Calculated properties

adsorbed (CH₃)₃CN on Si-terminated Mo₃Si(110) | RPBE//rev-vdW-DF2 (remark: the same calculation in rev-vdW-DF2 missed its lab check) | formation energy E_f with respect to gaseous CH₄, NH₃ and H₂ 3.60 eV
cyclic CH₂CH₂CHCHCH adsorbed on the Ru(10-11) surface | rev-vdW-DF2 (remark: this method missed its lab check) | energy of formation from CH₄(g) and H₂(g) 3.21 eV
adsorbed SiHCl₂ on Mo(111) | rev-vdW-DF2 (remark: this method missed its lab check; some starts fell apart, so it may be short-lived) | formation energy E_f with respect to gaseous HCl, SiH₄ and H₂ -3.89 eV
CH3C(O)CHC(O)CHO adsorbed on Cu(111) | optB88-vdW//rev-vdW-DF2 (remark: the same calculation in rev-vdW-DF2 missed its lab check) | formation energy E_f with respect to gaseous CH₄, H₂O and H₂ 6.56 eV
adsorbed NH₂NH on Ir(111) with preadsorbed NH at 3.9 per nm², surface cell area 1.03 nm² | rev-vdW-DF2 (remark: this method missed its lab check on clean surfaces; the layer has a lower arrangement that the search missed; the search may have missed a lower arrangement of the layer) | energy of formation from NH₃(g) and H₂(g) 1.16 eV | change in adsorption energy relative to the clean surface (positive = weaker binding) 0.81 eV
CH₂N on the Al/Ni-terminated (110) surface of NiAl | r²SCAN+rVV10//rev-vdW-DF2 (remark: the same calculation in rev-vdW-DF2 missed its lab check) | formation energy E_f with respect to gaseous CH₄, NH₃ and H₂ 1.32 eV
self-trapped holes (a peroxide at charge +2) in amorphous In-Ga-Zn oxide (In:Ga:Zn = 2:1:2), on atoms within a few Å of an O site at the top of the valence band, originally bonded to Ga at 1.90 Å, Zn at 1.94 Å, Zn at 2.04 Å, In at 2.11 Å, Fermi level at the conduction band minimum, against the perfect film | hybrid DFT (HSE06) (remark: a learned potential made the glass; not checked against measurements, and a related check on crystals missed; one site in one model; includes a lasting rearrangement of the glass) | E_f (q = +2) 3.22 eV
CHNH₂ on the Al/Rh-terminated (110) surface of RhAl | r²SCAN+rVV10//rev-vdW-DF2 (remark: the same calculation in rev-vdW-DF2 missed its lab check) | formation energy E_f with respect to gaseous CH₄, NH₃ and H₂ 1.29 eV
SiClI adsorbed on Ru/Si-terminated CsCl-type RuSi(110) | r²SCAN+rVV10//rev-vdW-DF2 (remark: the same calculation in rev-vdW-DF2 missed its lab check) | formation energy referenced to gas-phase HCl, SiH₄, HI and H₂ -2.82 eV
O interstitial in amorphous In-Ga-Zn-O (In:Ga:Zn = 1:3:6), at a site where it rests at charge 0 as a peroxide ion, with O bonded to Ga at 1.92 Å, Zn at 2.02 Å, and O bonded to Zn at 2.05 Å, Zn at 2.06 Å, In at 2.65 Å, Fermi level at the conduction band minimum, against ½O2 | HISS (remark: a learned potential made the glass; not checked against measurements, and a related check on crystals missed; a single hole may be bound too weakly; one site in one model) | E_f (q = -1) -0.02 eV
adsorbed CH₃C(CH₂)(CH₃)N on W(110) | rev-vdW-DF2 (remark: this method missed its lab check) | formation energy E_f with respect to gaseous CH₄, NH₃ and H₂ 0.95 eV
O vacancy near the amorphous Al₂O₃/amorphous In₃GaZn₂O₈ interface, d = 0.4 Å from interface 1 into a-Al₂O₃, local coordination 3 × Al, EF = EV (a-In₃GaZn₂O₈), μ ref. O₂ molecule | hybrid DFT (HSE06) (remark: one site in one model; not converged with the cell's size; a lower structure may be missing; not checked against measurements) | E_f (q = +2) -1.85 eV
SiH adsorbed on Si-terminated CoSi2(111) | r²SCAN+rVV10//rev-vdW-DF2 (remark: the same calculation in rev-vdW-DF2 missed its lab check) | energy of formation from SiH₄(g) and H₂(g) -1.00 eV
single F-for-O substitution in an amorphous oxide with cation composition In:Ga:Zn = 1:2:1, O site, originally CN = 3 with r(O–Zn) = 1.87, 1.91 Å and r(O–In) = 1.99 Å, EC − EF = 0, w.r.t. ½F₂ and ½O₂ | DD-PBE0 (remark: a learned potential made the glass; not checked against measurements; one site in one model) | E_f (q = +1) -0.10 eV
CH3N(CH)CH2 adsorbed on Al/Ir-terminated IrAl(110) | rev-vdW-DF2 (remark: this method missed its lab check) | formation energy E_f with respect to gaseous CH₄, NH₃ and H₂ 2.38 eV
single F-for-O substitution in an amorphous oxide with cation composition In:Ga:Zn = 10:1:1, at an O site originally bonded to In at 2.08 Å, Zn at 2.09 Å, In at 2.11 Å, In at 2.52 Å, Fermi level at the conduction band minimum, against ½F2 and ½O2 | DD-PBE0 (remark: a learned potential made the glass; not checked against measurements; one site in one model; may include the glass's own relaxation) | E_f (q = +1) -1.32 eV
O at an interstitial site in amorphous In-Ga oxide (In:Ga = 3:1 at. ratio), site relaxing to a peroxide at q = 0, d(O–In) = 2.12, 2.24 Å on the first O and 2.20, 2.28 Å on the second, EF = E_CBM, μ_O = ½E(O₂) | hybrid DFT (HSE06) (remark: a learned potential made the glass; not checked against measurements, and a related check on crystals missed; one site in one model) | E_f (q = 0) 0.99 eV | E_f (q = -2) 0.03 eV
O vacancy near the amorphous HfO₂/amorphous In₂O₃ interface, 4.2 Å into the amorphous In₂O₃ from interface 2, site bonded to 4 In, EF at the VBM of amorphous In₂O₃, vs. O₂ molecules | DFT (r2SCAN) (remark: one site in one model; the defect moves or rebonds away from this site; not converged with the cell's size; a lower structure may be missing; not checked against measurements) | E_f (q = +2) -1.82 eV
SiClN(CH₃)₂* on the Si-terminated hexagonal MoSi₂(10-11) surface | rev-vdW-DF2 (remark: this method missed its lab check) | formation energy with respect to gaseous CH₄, NH₃, SiH₄, HCl and H₂ -0.93 eV
V_N near the interfaces of SiO₂ on polar-terminated GaN, 1.3 Å into the GaN from interface 1, the Ga face, (0001), of GaN against SiO2, at a site bonded to 4 Ga, Fermi level at the VBM of GaN, against N2 molecules | DFT (r2SCAN) (remark: one site in one model; the defect moves or rebonds away from this site; not checked against measurements) | E_f (q = +1) 0.86 eV
interstitial O in amorphous InGaZnO4 of low density (4.75 g/cm³), at a site where it rests at charge 0 as a peroxide ion, with O bonded to Zn at 1.92 Å, In at 2.20 Å, and O bonded to In at 2.14 Å, In at 2.31 Å, Fermi level at the conduction band minimum, against ½O2 | DD-PBE0 (remark: a learned potential made the glass; not checked against measurements, and a related check on crystals missed; a single hole may be bound too weakly; one site in one model; includes a lasting rearrangement of the glass) | E_f (q = -1) -0.18 eV
single N-for-O substitution in an amorphous oxide with cation composition In:Ga:Zn = 1:1:4, n-type limit (EF at the CBM), ½N₂ and ½O₂ reservoirs, O site with pre-defect bonds Zn–O 1.87, 1.92, 1.93 Å and In–O 2.24 Å | HISS (remark: a learned potential made the glass; not checked against measurements, and a related check on crystals missed; one site in one model) | E_f (q = +1) 6.10 eV | E_f (q = -1) 4.07 eV
C(ads) on TiSi(210) (Si termination, cell axes b < c < a) | RPBE//rev-vdW-DF2 (remark: the same calculation in rev-vdW-DF2 missed its lab check; the surface itself rearranges) | energy of formation from CH₄(g) and H₂(g) 2.61 eV
O interstitial in amorphous In-Ga-Zn-O (In:Ga:Zn = 3:2:1), at a site where it rests at charge 0 as a peroxide ion, with O bonded to In at 2.13 Å, and O bonded to In at 2.26 Å, In at 2.36 Å, In at 2.37 Å, Fermi level at the conduction band minimum, against ½O2 | HSE06 (relaxed in HSE06) (remark: a learned potential made the glass; not checked against measurements, and a related check on crystals missed; one site in one model) | E_f (q = 0) 0.56 eV | E_f (q = -1) 0.64 eV | E_f (q = -2) -0.74 eV
substitutional nitrogen impurity (N_O) in an amorphous oxide of Ga and Zn in the atomic ratio 5:1, at an O site with original Ga–O bond lengths of 1.84, 1.92 and 1.96 Å, EF at the CBM, referenced to ½N₂ and ½O₂ | hybrid DFT (HSE06) (remark: a learned potential made the glass; not checked against measurements, and a related check on crystals missed; one site in one model) | E_f (q = +1) 6.59 eV | E_f (q = -1) 3.40 eV
Al(acac)(CH₃)(ads) on CoAl(110) terminated by a mixed Al/Co layer, acac: acetylacetonate | optB88-vdW//rev-vdW-DF2 (remark: the same calculation in rev-vdW-DF2 missed its lab check; the program warned about an electronic state) | E_f (vs. Al(s), CH₄(g), H₂O(g), H₂(g)) 1.81 eV
adsorbed SiIOCH₃ on Si-terminated TaSi₂(10-12) | rev-vdW-DF2 (remark: this method missed its lab check; a pose with a barely broken bond is lower; some starts fell apart, so it may be short-lived) | formation energy with respect to gaseous CH₄, H₂O, SiH₄, HI and H₂ -1.36 eV
Cl at an interstitial site in amorphous In-Zn oxide (In:Zn = 2:1 at. ratio), at a site where it rests at charge -1 as a chloride ion, with Cl bonded to In at 2.60 Å, In at 2.81 Å, In at 2.86 Å, In at 2.86 Å, Fermi level at the conduction band minimum, against ½Cl2 | DFT (r2SCAN) (remark: a learned potential made the glass; not checked against measurements; one site in one model) | E_f (q = -1) -0.85 eV
tungsten hemicarbide (W₂C) [P-31m, #162], neutral missing W atom, chemical potentials bounded by the elemental phases or spontaneous vacancy formation, competing compounds not considered | RPBE on r²SCAN geometries (remark: not checked against measurements) | formation energy in the W-rich limit 1.37 eV | formation energy in the C-rich limit 1.31 eV
interstitial oxygen near the interfaces of a HfO₂/SiO₂ bilayer dielectric on Si(001), 0.8 Å into the Si from interface 1, the upper (001) face of Si against SiO2, bonded to 2 Si at charge 0, Fermi level at the VBM of Si, against O2 molecules | DFT (r2SCAN) (remark: one site in one model; not converged with the cell's size; not checked against measurements) | E_f (q = 0) -4.25 eV
(CH₃)₃CNH/β-Mo₂N(001) (mixed Mo/N termination) | RPBE//rev-vdW-DF2 (remark: the same calculation in rev-vdW-DF2 missed its lab check) | formation energy E_f with respect to gaseous CH₄, NH₃ and H₂ 3.33 eV
oxygen vacancy in amorphous indium–zinc oxide (In:Zn atomic ratio 1:2), site-averaged, Fermi level at the conduction band minimum (n-type limit), ½O₂ reference | HSE06 (relaxed in HSE06) (remark: a learned potential made the glass; not checked against measurements) | E_f (q = +2) 2.72 eV